DFT results

Crystal	Symmetry	Theory	Atomic volume [Å³ per atom]
BiLaO2Se	I41/amd, #141	r2SCAN	19.7
AuPdIr2RhZr	C2/m, #12	r2SCAN	15.7
Nb4LiK3O12	P4mm, #99	r2SCAN	12.9
InZn2Li4SbS8	P2, #3	r2SCAN+rVV10	21.0
tungsten tetraboride	P63/mmc, #194	r2SCAN	8.3
AgCsSiTe3	C2/m, #12	r2SCAN+rVV10	37.7
IrW3B3	Cmcm, #63	r2SCAN	11.1
Hf8ON7	Fm-3m	r2SCAN	11.6